Calculated properties

compound  space group  case  method  remark  result
Ba2MgBi2  Cmc21  H_i, in the growth that favours it most  r2SCAN+rVV10 with HSE06 band edges  -  formation energy (charge +1, Fermi level at VBM) 1.03 eV; formation energy (charge -1, Fermi level at VBM) 1.55 eV
(10-10)-oriented Sc5Sn3 surface  P63/mcm  top layer Sn, then Sc  r2SCAN  -  isotropic part of the surface stress tensor (positive for tension) 1.6 N/m
Mg2CoIr5B2  P4/mbm  Ge in dilute solid solution  r2SCAN  it replaces Co  enthalpy of solution at saturation -0.07 eV; volume change ΔV 0.3 Å³ per solute atom
HgCd3Te4  P-43m  Te on Hg's site  r2SCAN+rVV10 with HSE06 band edges  -  ZPL of the conduction-band-to-defect transition (initial charge state +1) 0.76 eV; E_rel (e⁻ capture at q = +1) 0.46 eV; mean energy of the phonons coupled to electron capture by a center of charge +1 13 meV; lower bound on the Huang–Rhys factor S for electron capture in charge state +1 34.6; classical activation energy for non-radiative electron capture by a centre of charge +1 0.05 eV
Hf2ON2  I4/mmm  Hf vacancy  r2SCAN with HSE06 band edges  further charges may be stable  unpaired-electron count n_unp at a net charge of +4 0.00; unpaired-electron count n_unp at a net charge of +2 0.00; unpaired-electron count n_unp at a net charge of -3 1; unpaired-electron count n_unp at a net charge of -4 0.00
(110)-oriented Ti2VAl3 surface  Cmmm  top layer half a layer of V, then Al  r2SCAN  -  displacement of surface vanadium atoms away from the middle of the slab -0.24 Å
antiperovskite Mn3CuN  Pm-3m  (111) surface, ending in half a plane of N over Mn3Cu  r2SCAN  -  E_vac − E_F 4.64 eV
thortveitite (Sc2Si2O7)  C2/m  hole self-trapping  r2SCAN  -  self-trapping energy 0.85 eV; energy level above the valence band maximum 2.11 eV; lattice distortion energy 1.26 eV; hopping energy barrier E_hop 0.39 eV
(100)-oriented La4N2Se3 surface  C2/c  top layer half a layer of Se, then Se and La  r2SCAN+rVV10  -  displacement of surface selenium atoms away from the middle of the slab -0.09 Å
BaLa2ZnO5  I4/mcm  Eu_La  r2SCAN with HSE06 band edges  -  unpaired-electron count n_unp at a net charge of 0 6; unpaired-electron count n_unp at a net charge of -1 7
LaPtGa  Pnma  -  r2SCAN  -  DOS(E_F) (with SOC) 0.50 per eV per atom
TeSe  P1  hole self-trapping  r2SCAN+rVV10  no self-trapped carrier was found  self-trapping energy 0.00 eV
monoclinic HfO2  P21/c  In on Hf's site next to Sc on Hf's site  r2SCAN  -  E_rel (lowest found at r = 4.54 Å, q = -2, zero at the nearest pair) -0.04 eV
(110)-oriented Y2Ru2O7 surface  Fd-3m  top layer half a layer of O, then half a layer of YRu, half a layer of O and YRuO3  r2SCAN  -  displacement of surface oxygen atoms away from the middle of the slab -0.13 Å
Ni2AsS2  P63/mmc  -  r2SCAN+rVV10  -  V/N 15.1 Å³/atom
(102)-oriented NiSi3P4 surface  I-42m  top layer NiSi3P4, then NiSi3P4  r2SCAN  -  surface energy γ 0.88 J/m²
Na3SbO3  I-43m  O_i  HSE06  -  transition level ε(0/-1) measured from the VBM 2.35 eV; transition level ε(0/-1) measured down from the CBM 1.73 eV; transition level ε(-1/-2) measured from the VBM 3.05 eV; transition level ε(-1/-2) measured down from the CBM 1.03 eV
(111)-oriented Ba2PtZn3 surface  Fmmm  top layer 2 Zn, then 2 Ba  r2SCAN  -  isotropic part of the surface stress tensor (positive for tension) 0.3 N/m
TaRu7  P-6m2  Pt in dilute solid solution  r2SCAN  it replaces Ru; with a chemical potential of 0.0 eV for the replaced atom  heat of solution with respect to the pure elemental solute -0.75 eV
α-quartz GeO2  P3121  Hf on Ge's site next to Y on Ge's site  HSE06  the host may rearrange around Hf_Ge–Y_Ge(+1); a lower state of Hf_Ge–Y_Ge(+1) may be missing; Y_Ge can rearrange into a lower defect; the host may rearrange around Y_Ge(+1)  association energy for (Hf_Ge-Y_Ge)[+1] from Hf_Ge[0] + Y_Ge[+1] (isolated defects minus complex) 0.39 eV
Ba5SrO6  C2/m  Li_Sr, in the growth that favours it most  r2SCAN with HSE06 band edges  -  defect formation energy at mid-gap 0.64 eV
SnS2  R-3m  P on S's site, site 6c at 0 0 0.25  HSE06  further charges may be stable  transition level ε(+3/-1) measured from the VBM 1.33 eV; transition level ε(+3/-1) measured down from the CBM 0.93 eV
Ca3SeS2  P-3m1  interstitial Ca, in the growth that favours it most  r2SCAN with HSE06 band edges  further charges may be stable  formation energy (charge +2, Fermi level at VBM) -0.98 eV; formation energy (charge +1, Fermi level at VBM) 1.94 eV; formation energy (charge 0, Fermi level at VBM) 5.00 eV
AgIr(SO4)2  C2/m  Ir_Ag  r2SCAN with HSE06 band edges  further charges may be stable  ZPL of the conduction-band-to-defect transition (initial charge state +1) 1.93 eV; E_rel (e⁻ capture at q = +1) 0.69 eV; mean energy of the phonons coupled to electron capture by a center of charge +1 46 meV; classical activation energy for non-radiative electron capture by a centre of charge +1 0.56 eV; PL peak position for radiative electron capture by the +1 charge state 1.24 eV; emission linewidth at room temperature for electron capture by the +1 charge state 0.50 eV